| Compound | Symmetry | Functional | net spin moment [μ_B/atom] |
|---|---|---|---|
| YZr3N4 | Pm-3m | DFT (r2SCAN) | 0.00 |
| Mg2HgF6 | P-31m | r2SCAN+rVV10 | 0.00 |
| ZrCu6Si2 | P4/mmm | r2SCAN+rVV10 | 0.00 |
| CsCaCo4P4 | P4/mmm, #123 | DFT (PBEsol) | 0.00 |
| anosovite-type tantalum(V) nitride | - | DFT (r2SCAN) | 0.00 |
| Cu2Se3 | Fdd2, #43 | DFT (r2SCAN) | 0.00 |
| SrIr6Si4 | P-6m2, #187 | DFT (r2SCAN) | 0.00 |
| Li2CuAs | P63/mmc, #194 | DFT (r2SCAN) | 0.00 |